{"compound": "ZnInGaO4", "space_group": "R3m, no. 160", "system": "Be dopant on an In site, ordered model, q = -1, Be relaxed off-site, without phonon–carrier scattering, n_def = 1×10²⁰ cm⁻³", "method": "r2SCAN + T-matrix and Boltzmann transport", "remark": "this method missed its lab check on dopants that give free carriers; the real, disordered material conducts heat much less well", "mean rate of pure mass-difference scattering of phonons by defects at 0.5 THz [ns⁻¹]": 0.013, "mean rate of pure mass-difference scattering of phonons by defects at 1 THz [ns⁻¹]": 0.18, "mean rate of pure mass-difference scattering of phonons by defects at 1.5 THz [ns⁻¹]": 0.88, "mean rate of pure mass-difference scattering of phonons by defects at 2 THz [ns⁻¹]": 1.8, "mean rate of pure mass-difference scattering of phonons by defects at 3 THz [ns⁻¹]": 13, "mean rate of pure mass-difference scattering of phonons by defects at 4 THz [ns⁻¹]": 31}
{"compound": "amorphous SiO2 with 4.1 OH per nm², carrying the product of O-H* + Mo(PhEt)2 → O-Mo(PhEt)(PhEt·H)*", "system": "reaction Mo(PhEt)(PhEt·H)* + H2 → MoH(PhEt)(PhEt·H)* + H* (with that H on an atom that held the fragment), 1.45 nm² periodic slab model", "method": "HSE06-D3(BJ)//r2SCAN+rVV10", "remark": "not checked against measurements; a product has no bond to the surface, and might desorb; a structure isn't fully relaxed; one patch of a glass that a learned potential made; other bonds change too; the precursor's own reaction is doubtful; the slab has a lower form", "reaction energy from the separated reactants to the adsorbed products [eV]": -0.29}
{"compound": "ferroelectric orthorhombic HfO2", "system": "Ru dopant on a Hf site", "method": "r2SCAN with HSE06 band edges", "remark": "not converged with the cell's size; less sure for a partly filled d or f shell; a charge may not be stable; the carriers may be the host's own; the host's gap may be too narrow", "(4+/3+) charge transition level above the VBM [eV]": 0.24, "(4+/3+) charge transition level below the CBM [eV]": 5.85}
{"compound": "reaction Ru(chd)(CO)3* → Ru(chd)(CO)2* + CO* on Ru(0001) precovered with 7.5 H per nm²", "system": "1.59 nm² cell, chd: 1,3-cyclohexadiene", "method": "harmonic transition-state theory on optB88-vdW//rev-vdW-DF2", "remark": "the same calculation in rev-vdW-DF2 missed its lab check on clean surfaces' barriers; may be too fast, as any rise to the separated fragments isn't counted", "log10(kf/s⁻¹) at 200 °C": 12.6, "log10(kf/s⁻¹) at 300 °C": 12.7, "log10(kf/s⁻¹) at 400 °C": 12.8, "log10 of the reactive sticking coefficient at 300 °C, neglecting site blocking by the layer": 0.0}